rev-vdW-DF2 gives the reaction CO* → C* + O* on Mo(110) precovered with 10.7 O per nm² (1.12 nm² cell) (remark: this method missed its lab check on clean surfaces' barriers; the layer has a lower arrangement that the search missed; the layer rearranges into a higher form than its reference, and a lower one may exist) a reaction barrier measured from the adsorbed reactant of 1.06 eV, an Ea of the reverse step, with the products adsorbed apart as the reference of 2.54 eV and a difference in gas-referenced transition-state energy between the covered and clean surfaces (covered − clean) of 0.55 eV.

optB88-vdW//rev-vdW-DF2 predicts that decomposition of adsorbed RuH2(PF3) to adsorbed RuH2 and adsorbed PF3 on the Ru(0001) surface (remark: the same calculation in rev-vdW-DF2 missed its lab check; an earlier saddle may be higher) has a reaction barrier measured from the adsorbed reactant of 0.12 eV.